DFT results

formula, space group, measured, theory, remark, result
Fm-3m Ir(111) on R-3 Mo3Te4(11-20), -, -, r²SCAN+rVV10, -, interface separation energy 2.20 J m-2; shortest interatomic distance across the interface 2.59 angstrom; contact potential difference 0.414 eV
Mo2 Ni3 P1, P4₃32, "Mo2 Ni3 P1 (MgZn2 type, P63/mmc): density 9.15 g/cm³ (X-ray density, X-ray diffraction)", r2SCAN, -, ρ_calc 9.36 g/cm^3; energy relative to the most stable decomposition products -15 meV/atom; cohesive energy (E_coh) 5.10 eV per atom; density of states at the Fermi energy 0.84 per eV per atom
PtSeS on PdSe2, -, -, r²SCAN+rVV10 with HSE06 band edges, this method failed a lab check: barrier for holes, valence band offset ΔE_v (positive if lower in PtSeS) 0.585 eV
cubic KCl(100) grown on rhombohedral RbSmSe₂(0001), -, -, r²SCAN+rVV10, -, interface separation energy 0.152 J m-2; shortest interatomic distance across the interface 3.21 angstrom; interfacial dipole 1.04 eV
TaSi₂ on an In₂AsP(001) substrate, -, -, r2SCAN, -, interface energy per unit area 1.44 J m-2
"P4/nmm LaOCl(001) on Cmce LaOS(111), fit 2", -, -, r²SCAN+rVV10 with HSE06 band edges, -, valence band offset ΔE_v (positive if lower in LaOS) -4.10 eV; conduction band offset ΔE_c (positive if lower in LaOS) -1.01 eV
"P63mc BeO(11-20) on F-43m GaN(100), fit 2", -, -, r²SCAN+rVV10, -, interface separation energy 2.86 J m-2; shortest interatomic distance across the interface 1.69 angstrom; interfacial dipole 1.31 eV
orthorhombic FeAl₃Si₂(001) on an orthorhombic SrSnO₃(010) substrate, -, -, r²SCAN+rVV10 with HSE06 band edges, this method failed a lab check: a barrier's change between two metals on one substrate, electron Schottky barrier -0.727 eV; hole Schottky barrier 4.30 eV